DFT results

[r2SCAN+rVV10] Ag2Se4SrTe (Imma): unscreened plasma energy of the conduction electrons = 1.56 eV, minimum Drude plasma frequency over polarization directions = 1.40 eV, energy of the lowest-lying plasmon = 15.33 eV, −ε1/ε2 at 633 nm = 0.19, solar absorptance at zero transmittance = 44 %, luminous transmittance T_lum for a 10 nm thin film = 25 %